zinc-blende cadmium(II) telluride (F-43m), yttrium incorporated on the cadmium sublattice (Y(Cd)), charge +1, atom: Cd with 4 Te at 2.82 to 2.89 Å, 4.7 Å from the defect by r2SCAN => ground-state Bader charge of Cd 0.60 e, Cd Bader charge variation ΔQ with respect to the perfect lattice 0.00 e
AlCl3 + HBr → AlBrCl2 + HCl (gas-phase protonolysis) by PW6B95-D3(BJ)//ωB97X-D3(BJ) (remark: the same calculation in ωB97M-V missed its lab check on activation energies; the saddle lies below the separated products) => singlet TS enthalpy relative to isolated reactants (T = 298 K) -17.1 kJ/mol
substrate-free ultrathin film of anatase-type TiO2 (parent space group I41/amd, (101) orientation, 6 cation layers), unpassivated slab, 2×1 in-plane supercell, 1 Ge in place of Ti per 39 Å², dopants mid-slab by r²SCAN+rVV10 (remark: not checked against measurements; the k-mesh can miss a band edge) => average ionization potential of the two surfaces 7.68 eV, average electron affinity (EA) of the top and bottom surfaces 5.00 eV, calculated bandgap (counting any surface states) 2.68 eV
dissociation of adsorbed Si2Cl6 into adsorbed SiCl2SiCl3 and adsorbed Cl on Ni-terminated δ-Ni2Si(100), axes ordered b < a < c, at a CH2CHCH2 precoverage of 1.9 nm⁻², simulation cell of 1.05 nm² in the surface plane by RPBE//rev-vdW-DF2 (remark: the saddle is mainly another motion than the bond's breaking; the clean surface's value is doubtful) => ETS(covered) − ETS(clean), both relative to the gas phase 0.64 eV
clean InN(10-10) surface, reaction GeH4(g) → GeH3* + H* (dissociative adsorption; GeH3 goes to the N atom and H to the In atom) at two top atoms that face each other across a trough (bare In and bare N), 1.61 nm² slab cell by RPBE//r²SCAN+rVV10 (remark: r2SCAN+rVV10 missed its lab check on barriers) => transition-state energy relative to the adsorbed state 0.31 eV, TS energy vs. separated reactants 0.35 eV, reverse activation energy 1.06 eV, maximum uphill energy along the reaction pathway, from any state to any later one 0.35 eV
amorphous Ga2O3, Ga atom (bonded to 5 O; 3.50 Å from the defect) at interstitial H (charge -1; as H on metal; nearest metals Ga at 1.6 Å, Ga at 2.8 Å, Ga at 2.9 Å, Ga at 3.0 Å and Ga at 3.2 Å) by r2SCAN (remark: not checked against measurements; a learned potential made the glass; usually not the lowest form at this charge; without the cell's charged background, about 0.2 eV higher per unit of positive charge; with the core hole its sign may differ) => initial-state contribution to the Ga 1s binding energy shift from the average over Ga atoms in the defect-free film 0.14 eV, initial-state gallium 1s core-electron binding energy minus that of the same atom without the defect -0.28 eV
CH3C(CH)NC(CH2)NC(CH2)CH2 on the Al/Cu-terminated η2-CuAl(001) surface, with a the longest and b the shortest cell axis by optB88-vdW//rev-vdW-DF2 (remark: the same calculation in rev-vdW-DF2 missed its lab check) => E_form (ref. CH4(g), NH3(g), H2(g)) 7.54 eV
(10-10) surface of GaN, capped with one OH per top-layer Ga and one H per top-layer N, in which 4.1 OH per nm² have been replaced by F, lateral cell area of 0.99 nm² by rev-vdW-DF2//r²SCAN+rVV10 => change in vacuum level on surface modification, aligned to the potential in the slab interior 0.99 eV
Ni at the coincidence interface of Cu(111) with N-terminated wurtzite AlN(000-1), one solute atom per 0.72 nm², matched at 13:9 surface cells, rotated by 13.9°, AlN strained by -2.2% and -2.2% by r2SCAN (remark: this method missed its lab check; an idealized interface, with no sites tried inside the AlN; the cell's two interfaces act on each other across the thin layer; the conductor would break within itself first; the fracture surfaces are metastable) => ΔW_sep per solute atom (Rice-Wang), solute on the Cu fracture surface, negative for embrittlement 0.04 eV, solute-induced change in work of separation, with the solute on the Cu side after fracture 0.01 J m⁻²
amorphous In-Zn-O with In:Zn = 5:1, O atom (bonded to 4 In; to 3 In without the defect; 2.66 Å from the defect) at interstitial H (charge -1; as a hydroxyl; nearest metals In at 2.5 Å, In at 2.6 Å, In at 2.6 Å, In at 2.8 Å and In at 2.9 Å) by HSE06 on r²SCAN geometries (remark: such values missed their lab check; a learned potential made the glass; it may ionize in a larger cell; metals trap two of the electrons, and in HSE06 such forms are almost never as stable as charge +1; the sign means little, as η is near 1) => ¹⁷O NMR quadrupolar coupling parameter C_Q 1.19 MHz
reaction intermediate along the gas-phase insertion pathway from MoBr4 and SiF2 to Mo(SiBrF2)Br3, total spin 1, having the pre-existing bonds as well as the new ones by ωB97X-D3(BJ) => S_rel (298 K, 1 bar, separated reactants as zero) -150.2 J/(mol K), Hirshfeld partial charge summed over the first reactant's atoms -0.01 e, integrated spin density on the atoms of reactant 1 1.92
interstitial Au in amorphous SiO2, +1 charge state, average over supercells by r²SCAN+rVV10 on r²SCAN geometries (remark: the same calculation in r2SCAN missed its lab check; a learned potential made the glass) => ΔE‡ for 10 Å migration from the lowest-energy site 0.99 eV
gaseous Al(EtCp)Me2, name: (ethylcyclopentadienyl)dimethylaluminium by binary-encounter-Bethe (BEB) theory on G0W0 levels//ωB97X-D3(BJ) (remark: not checked against measurements) => electron energy E_max at peak ionization cross section 69 eV
HfO2 (polar orthorhombic, No. 29) doped with Y on 3.12% of cation sites and H on 1.56% of anion sites, σ = 0, Hf31YO63H SQS (one configuration), monodomain, direction 1 = longest axis, direction 3 = +P defined from the fluorite structure by LDA (remark: not checked against measurements) => elastic tensor component C44 94 GPa, elastic tensor component C55 98 GPa, elastic tensor component C66 139 GPa
amorphous In-Ga-O with In:Ga = 1:5, O atom (bonded to 2 In and 1 Ga; 3.04 Å from the defect) at an O vacancy (charge 0; the missing O was bonded to 3 Ga; nearest metals Ga at 1.4 Å, Ga at 1.8 Å, Ga at 2.2 Å, Ga at 3.4 Å and Ga at 3.4 Å) by r2SCAN (remark: such values missed their lab check; a learned potential made the glass) => ¹⁷O NMR quadrupolar coupling parameter C_Q 4.40 MHz, quadrupolar asymmetry parameter ηQ 0.76
F on O's site in amorphous InGaZnO4 (cooled at 270 K/ps), at an O site originally bonded to Ga at 1.90 Å, Ga at 2.04 Å, In at 2.12 Å, In at 2.30 Å by HISS (remark: a learned potential made the glass; not checked against measurements; one site in one model; includes a lasting rearrangement of the glass) => Fermi level, counted upwards from the conduction band minimum, at which the ion takes two electrons and parts into a neutral O vacancy and a distant ion (charge +1) 0.58 eV